DFT results

Mn2Ca3SrO8 in P4mm / r2SCAN+U and HSE06 / static dielectric constant κ 23
PtFeSr4O8 in Cmmm / r2SCAN+U / ΔEf -2.4 eV per atom
Ca4MgAl2Si3O14 in P1 / r²SCAN (remark: signs depend on the cell's orientation) / 62 component of the linear electro-optic tensor r -0.33 pm/V / 42 component of the linear electro-optic tensor r -0.31 pm/V / 11 component of the linear electro-optic tensor r -0.29 pm/V / 21 component of the linear electro-optic tensor r -0.28 pm/V / 41 component of the linear electro-optic tensor r -0.21 pm/V / 63 component of the linear electro-optic tensor r -0.18 pm/V
Mg30CuCaO32 in P4/mmm / r²SCAN / phonon free energy Fph(50 K) 73 meV per atom / phonon free energy Fph(100 K) 72 meV per atom / phonon free energy Fph(200 K) 68 meV per atom / phonon free energy Fph(298 K) 57 meV per atom / phonon free energy Fph(600 K) -12 meV per atom / phonon free energy Fph(1000 K) -159 meV per atom
AgTlSe in Pnma, holes / HSE06+SOC / Seebeck coefficient α for a doping density of 1e+18/cm³ at 900 K 563 μV K⁻¹ / Seebeck coefficient α for a doping density of 1e+19/cm³ at 900 K 510 μV K⁻¹ / Seebeck coefficient α for a doping density of 1e+20/cm³ at 900 K 317 μV K⁻¹ / Seebeck coefficient α for a doping density of 1e+21/cm³ at 900 K 145 μV K⁻¹
AgCuIn2S4 in I-42m / r2SCAN+SOC (remark: The undoped crystal's own electrons and holes change the coefficient by 10 μV/K or more up to 10¹⁹ per cm³ at 600 K and up to 10²⁰ at 900 K, and the second set's often at heavier doping and lower temperature too. Those values, of which some even have their sign reversed, hang on the gap, and on giving electrons and holes the same relaxation time. r2SCAN usually makes a gap too narrow. HSE06 gives these bands a gap of 1.09 eV) / undoped conductivity σ along lattice vector a divided by scattering time τ at 300 K 0.0054 ×10¹⁸ per Ω m s / undoped conductivity σ along lattice vector a divided by scattering time τ at 600 K 0.26 ×10¹⁸ per Ω m s / undoped conductivity σ along lattice vector a divided by scattering time τ at 900 K 1.2 ×10¹⁸ per Ω m s / ratio of c-axis electrical conductivity to relaxation time at 300 K without doping 0.0045 ×10¹⁸ per Ω m s / ratio of c-axis electrical conductivity to relaxation time at 600 K without doping 0.23 ×10¹⁸ per Ω m s / ratio of c-axis electrical conductivity to relaxation time at 900 K without doping 1.0 ×10¹⁸ per Ω m s
SnCa5S6 in C2/m, holes / r2SCAN+SOC / Seebeck coefficient α for a doping density of 1e+18/cm³ at 300 K 693 μV K⁻¹ / Seebeck coefficient α for a doping density of 1e+19/cm³ at 300 K 494 μV K⁻¹ / Seebeck coefficient α for a doping density of 1e+20/cm³ at 300 K 298 μV K⁻¹ / Seebeck coefficient α for a doping density of 1e+21/cm³ at 300 K 114 μV K⁻¹
BaSr5Te6 in C2/m / r2SCAN+rVV10 and r2SCAN / band center of the strongest IR absorption 117 1/cm / maximum IR mode intensity 518 km/mol / summed IR intensity ΣI_IR 1853 km/mol / highest polar longitudinal optical phonon frequency 164 1/cm